First-principles data

1. R-3m Bi(01-12) on Pmc21 AlGaN2(100) [wurtzite (11-20)]: r²SCAN+rVV10 shortest distance across 2.83 Å, interface dipole -0.555 eV
2. F-43m ErNiSb(100) covered by P4/nmm TaMoN(001): r²SCAN+rVV10 shortest distance across 1.82 Å, interface dipole -0.824 eV